[r²SCAN+rVV10] Tl2(OH)Cl (P2_1/m): average electron effective mass = 0.35 m₀
[r²SCAN+rVV10] LiNpSn2Br8 (P2/m): average electron effective mass = 33.00 m₀
[r²SCAN+rVV10] Rb4Ba2SnP4 (Cc): average electron effective mass = 0.31 m₀
[r²SCAN+rVV10] Fr2Ni3Se4 (Fmmm): average electron effective mass = 1.10 m₀
[r²SCAN+rVV10] C2H6O2N4 (P21/c): average electron effective mass = 2.30 m₀
[r2SCAN meta-GGA] NaH2F3 (Pnma): average electron effective mass = 0.62 m₀
[r²SCAN+rVV10] Tl3Ac3US8 (R-3m): average electron effective mass = 3.00 m₀
[r2SCAN meta-GGA] Cs3BaCa2H9 (P-3m1): average electron effective mass = 0.51 m₀
[r²SCAN+rVV10] Cs3SiS3 (C2/m): average electron effective mass = 0.78 m₀
[r2SCAN meta-GGA] Cs2Pd(SeO3)2 (C2/m): average electron effective mass = 1.40 m₀
[r²SCAN+rVV10] Tl2CdI2Cl2 (I4/mmm): average electron effective mass = 0.34 m₀
[r²SCAN+rVV10] Rb2Ag2ThS4 (C2/m): average electron effective mass = 0.78 m₀
[r²SCAN+U+rVV10] FePa6Cl15 (I4/mmm): average electron effective mass = 6.70 m₀
[r²SCAN+rVV10] YMgAlSe4 (Imma): average electron effective mass = 0.27 m₀
[r2SCAN meta-GGA] Y3GaS6 (Cmc21): average electron effective mass = 0.87 m₀
[r²SCAN+rVV10] K2NaCdCl5 (Cmc2_1): average electron effective mass = 0.52 m₀
[r²SCAN+rVV10] C7H12N12O4S (P-1): average electron effective mass = 10.00 m₀
[r²SCAN+U+rVV10] Cd2CoBr6 (P-31m): average electron effective mass = 2.60 m₀
[r²SCAN+rVV10] Na2CeAs2 (P-3m1): average electron effective mass = 45.00 m₀
[r²SCAN+rVV10] Tl2BaSe2 (R-3m): average electron effective mass = 0.47 m₀
[r²SCAN+U] SrUCl6 (R-3): average electron effective mass = 41.00 m₀
[r²SCAN+rVV10] Na2LiI2Br (Cmc2_1): average electron effective mass = 0.32 m₀
[r2SCAN meta-GGA] Sr3In2(SeO3)6 (R-3c): average electron effective mass = 1.60 m₀
[r²SCAN+rVV10] RbPdHBr6 (P-1): average electron effective mass = 0.78 m₀